Relaxed structures from a DFT study of one impact of a neutral 50 eV Ar atom on Si(100)-(2×1), with one H on each dimer atom; on a line that passes 1.07 Å from H 1.4 Å above the top and 1.85 Å from Si at the top

They can include metastable forms, forms that only their symmetry keeps from distorting, and reference structures, such as a clean host or a free molecule. Many lattices were held, and may come from another functional. Learned potentials proposed many of the starting structures, and made any amorphous part.

A slab after an impact (46 H and 143 Si atoms, net moment 2 μB), relaxed in r2SCAN with the first 64 atoms held:
189
Lattice="10.8715 10.8715 0 -10.8715 10.8715 0 0 0 27.1" pbc="T T F"
H 0.806 0.806 2.006
H 1.912 1.912 2.006
H -1.914 3.522 2
H 3.524 3.524 2.006
H -0.804 4.632 2
H 4.63 4.63 2.006
H -4.63 6.241 2.006
H 0.804 6.239 2
H 6.242 6.242 2.006
H -3.524 7.348 2.006
H 7.348 7.348 2.006
H 1.914 7.35 2
H -7.35 8.957 2
H -1.912 8.959 2.006
H 3.522 8.957 2
H 8.959 8.959 2.006
H -6.239 10.068 2
H -0.806 10.066 2.006
H 4.632 10.068 2
H 10.066 10.066 2.006
H -4.632 11.675 2
H 0.806 11.677 2.006
H 6.239 11.675 2
H -3.522 12.786 2
H 1.912 12.784 2.006
H 7.35 12.786 2
H -1.914 14.393 2
H 3.524 14.395 2.006
H -0.804 15.504 2
H 4.63 15.502 2.006
H 0.804 17.111 2
H 1.914 18.222 2
Si 0 0 2.928
Si -2.718 2.718 2.928
Si 2.718 2.718 2.928
Si -5.436 5.436 2.928
Si 0 5.436 2.928
Si 5.436 5.436 2.928
Si -8.154 8.154 2.928
Si -2.718 8.154 2.928
Si 2.718 8.154 2.928
Si 8.154 8.154 2.928
Si -5.436 10.872 2.928
Si 0 10.872 2.928
Si 5.436 10.872 2.928
Si -2.718 13.589 2.928
Si 2.718 13.589 2.928
Si 0 16.307 2.928
Si -1.359 1.359 4.287
Si -4.077 4.077 4.287
Si 1.359 4.077 4.287
Si -6.795 6.795 4.287
Si -1.359 6.795 4.287
Si 4.077 6.795 4.287
Si -9.513 9.513 4.287
Si -4.077 9.513 4.287
Si 1.359 9.513 4.287
Si 6.795 9.513 4.287
Si -6.795 12.231 4.287
Si -1.359 12.231 4.287
Si 4.077 12.231 4.287
Si -4.077 14.948 4.287
Si 1.359 14.948 4.287
Si -1.359 17.666 4.287
Si -2.727 5.438 5.622
Si 0.001 8.151 5.624
Si -8.153 10.867 5.626
Si -2.713 10.877 5.635
Si 2.73 10.859 5.637
Si -5.425 13.586 5.614
Si 5.429 13.59 5.627
Si -2.714 16.305 5.628
Si -0.009 19.039 5.638
Si 0 2.715 5.654
Si 2.717 5.434 5.656
Si -5.444 8.154 5.652
Si 5.44 8.151 5.661
Si 8.151 10.876 5.666
Si 0.018 13.575 5.658
Si 2.696 16.327 5.658
Si -1.409 4.064 6.985
Si -4.074 6.776 6.989
Si 1.332 6.799 7.005
Si -6.815 9.524 6.999
Si -1.338 9.513 6.973
Si 4.062 9.507 7.022
Si -9.496 12.215 6.995
Si -4.076 12.247 6.974
Si 1.396 12.198 7.016
Si 6.753 12.23 7.008
Si -6.749 14.944 6.979
Si 4.058 14.926 6.976
Si -1.356 14.956 6.981
Si -4.048 17.658 7.004
Si 1.339 17.72 7.023
Si -1.336 20.394 7.026
Si -0.104 5.462 8.336
Si -2.701 8.16 8.306
Si -5.442 10.896 8.311
Si -8.06 13.523 8.311
Si -2.72 13.604 8.331
Si -0.012 16.32 8.344
Si 5.396 16.293 8.313
Si 2.687 8.148 8.379
Si -8.211 8.25 8.405
Si 0.041 10.823 8.358
Si -10.825 10.873 8.403
Si 5.416 10.867 8.396
Si 2.773 13.539 8.382
Si 8.083 13.617 8.363
Si -5.39 16.282 8.361
Si -2.675 18.999 8.372
Si 1.497 4.201 9.447
Si -4.077 9.525 9.598
Si -1.345 12.216 9.612
Si 9.456 12.213 9.642
Si 1.376 14.935 9.62
Si 4.046 17.689 9.611
Si 4.075 6.76 9.654
Si 6.808 9.481 9.678
Si 6.694 14.952 9.749
Si -1.397 6.853 9.758
Si 1.36 9.482 9.818
Si -6.734 12.202 9.778
Si -4.036 14.941 9.77
Si -1.334 17.651 9.785
Si -9.483 9.638 9.919
Si 4.109 12.205 9.86
H 0.971 3.094 10.458
Si -5.506 8.229 10.901
Si -2.706 10.859 10.925
Si 0.022 13.567 10.928
Si 2.737 16.292 10.937
Si 2.744 5.37 10.989
Si -2.991 5.66 11.005
Si 5.438 8.102 10.978
Si 8.181 10.825 11.012
Si -5.389 13.58 11.132
Si -0.439 2.797 11.166
Si -0.005 8.121 11.21
Si 2.725 10.828 11.228
Si -2.691 16.282 11.183
Si 0.035 18.991 11.171
Si -8.106 11.075 11.345
Si 5.491 13.565 11.268
Si -1.673 4.38 12.318
Si 1.383 6.618 12.432
Si 6.631 6.694 12.44
Si -4.27 6.991 12.398
Si 9.423 9.421 12.435
Si -6.736 9.496 12.414
Si -1.437 9.575 12.425
Si -3.991 12.149 12.402
Si 1.294 12.288 12.436
Si -7.062 14.665 12.396
Si -1.259 14.849 12.417
Si 4.021 15.022 12.449
Si 1.453 17.573 12.423
Si 4.153 9.38 12.475
Si 7.009 12.148 12.54
Si 0.461 2.555 13.266
Si -8.17 12.593 13.275
H 10.213 10.287 13.37
Si -2.062 2.485 13.62
Si 0.174 4.932 13.573
Si 4.799 5.649 13.603
Si -5.978 5.984 13.642
Si 3.241 7.482 13.57
Si -7.665 7.694 13.627
Si 7.571 8.528 13.586
Si -3.248 8.697 13.631
Si -4.947 10.398 13.64
Si -0.504 11.364 13.636
Si -2.204 13.067 13.623
Si 2.223 14.083 13.644
Si 0.521 15.784 13.635
Si 5.981 10.315 13.683
H -2.41 2.87 15.02
H -0.193 5.321 14.966
H 5.222 5.366 15.008
H -5.549 5.639 15.03
H -8.059 8.059 15.021
H -2.881 8.259 15.011
H -5.287 10.781 15.04
H -0.135 10.99 15.035
H -2.58 13.444 15.019
H 2.588 13.71 15.044
H 0.138 16.155 15.031
H 5.608 10.619 15.093

A free molecule (2 H and 1 Si atoms), relaxed in r2SCAN:
3
pbc="F F F"
Si -0.496 -0.508 -0.072
H -0.216 0.819 -0.765
H 0.712 -0.311 0.837
